Calculated properties

## Ti2Si3C5 (I-4m2), Ta substituting for Ti, 1 in 10
r2SCAN results
remark: doubtful
total magnetic moment per cell: 0.111 μ_B
highest spin moment of any atom: 0.007 μ_B

## Bi<sub>2</sub>InSe<sub>4</sub> (R-3m, #166), freestanding sheet, thickness of 2 layers
r2SCAN+D4+SOC results
theoretical band gap: 0.00 eV